{"compound": "fluorinated m-HfO2(-111) at a coverage of 18.3 F atoms nm⁻²", "system": "surface F atom (bonded to Hf; 0.5 Å below the adsorbate-free surface's top heavy atom) beside intact adsorbed EtCOOH, adsorption density 0.76 nm⁻²", "method": "PBEsol ΔSCF on r2SCAN+rVV10 geometries", "remark": "its lab check passed, but had no case like this; the surface is metastable, as it has a lower form; a bond of the surface opens", "F 1s BE (vs. E_vac of the adsorbate-free surface, one-point calibration to experiment) [eV]": 691.08}